First-principles data

Q: What does DFT (r2SCAN) give for Cs₄CuNiS₄ (I222)?
A: The calculated band gap is 0.47 eV.

Q: What does DFT (r2SCAN) give for Li₂SiTeO₆ (R3)?
A: The B_0 is 186 GPa.

Q: What does r²SCAN+D3 give for Mg(OH)2·H2O (Cc)?
A: The calculated direct gap E_g^dir is 5.75 eV.

Q: What does DFT (r2SCAN) give for Tl4Mn3Cl12 (Im-3m)?
A: The magnetic moment per atom is 0.68 Bohr magnetons per atom.